DFT results

α-cristobalite SiO$_2$(101) with a single-silanol density of 4.9 nm⁻², band of the symmetric C-H stretch of CH3 bonded to Si (3 modes per cell) at the reacting site before the step O-SiMe3* + SiCl4 → O-SiCl3* + SiMe3Cl (earlier: SiMe3(NMe2) binds at O-H and loses NMe2 as HNMe2), 1.6 nm² cell by DFT (PBEsol) (remark: not checked against measurements; rough, from few k-points) => total in-plane IR intensity per cell (both components added) 6.9 km/mol